According to HISS, the (010) surface of In3Ga2AsSb4 (space group Cm) (8.9 Å film) has a calculated smallest direct gap of 1.439 eV.
At the HISS level, NaLi₂LaP₂ (space group P-3m1) shows a calculated smallest direct gap of 1.986 eV.
At the PBEsol level, HgZn₂Te₃ (space group Cc) shows a calculated smallest direct gap of 0.481 eV.
At the HISS+SOC level, the (100) facet of AlHfNbO₆ (space group P4₂nm) (7.0 Å film) shows a calculated smallest direct gap of 4.902 eV.
According to HSE06, the (010) surface of InGaBP3 (space group Cm) (3.7 Å film) has a calculated smallest direct gap of 2.539 eV.
At the HSE06+D3 level, InAt₃ (space group C2/m) shows a calculated smallest direct gap of 1.880 eV and a hole mass (harmonic mean over directions) of 0.996 m_e.
According to N12-SX, Cs₂SiH₂F₄ (space group C2/m) has a calculated smallest direct gap of 7.429 eV.
At the HSE12s level, the (11-20) facet of BeZn₂Se₂Te (space group P3m1) (9.9 Å film) shows a calculated smallest direct gap of 2.950 eV.
At the LDA level, K₃Cl₂I (space group P-3m1) shows a calculated smallest direct gap of 3.259 eV.
According to HSE06, the (10-10) facet of Be₃ZnCd₂Se₃Te₃ (space group P31m) (12.2 Å film) has a calculated smallest direct gap of 2.682 eV.
According to HSE06, the (100) facet of ZrTaN₃ (space group Pnma) (8.6 Å film) has a calculated smallest direct gap of 1.537 eV.
According to PBEsol, the (001) facet of IrPTe (space group P2₁3) (12.0 Å film) has a calculated smallest direct gap of 0.344 eV.